Simulation summary

GaV4ZnC2 (P-6m2, hexagonal), lattice parameters set to MgV4GaC2 values by DFT (r2SCAN) => mean distance to the nearest neighbour 2.216 Å, mean distance from the Zn site to its 12 nearest neighbours 2.891 Å